DFT results

aluminium nitride, C interstitial (C_i), charge +1, spin 1/2, about Cs symmetry, nucleus: N with 4 Al at 1.85 to 1.91 Å, 3.68 Å from the atom with the most spin, mean of 2 alike by r²SCAN on HSE06 geometries (remark: in a test radical the isotropic part was over 25% off the all-electron value) => isotropic ¹⁴N hyperfine coupling a 4.73 MHz, axial ¹⁴N hyperfine coupling b (A∥ = a + 2b) 0.84 MHz
beta-Si3N4 in P63/m, interstitial N, charge -2, spin 1/2, about C1 symmetry, nucleus: N with 3 Si at 1.76 to 1.83 Å, part of the defect and with the most spin by r²SCAN on HSE06 geometries (remark: this charge is never the stable one; in a test radical the isotropic part was over 25% off the all-electron value) => isotropic ¹⁴N hyperfine coupling a 33.4 MHz, axial ¹⁴N hyperfine coupling b (A∥ = a + 2b) 29.4 MHz
wurtzite GaN in P63mc, Ge on Ga's site next to a vacancy of Ga, charge -1, spin 1/2, about Cs symmetry, nucleus: N with 4 Ga at 1.94 to 1.97 Å, 2.97 Å from the atom with the most spin by r²SCAN on HSE06 geometries (remark: in a test radical the isotropic part was over 25% off the all-electron value) => isotropic ¹⁴N hyperfine coupling a 5.12 MHz, axial ¹⁴N hyperfine coupling b (A∥ = a + 2b) 2.35 MHz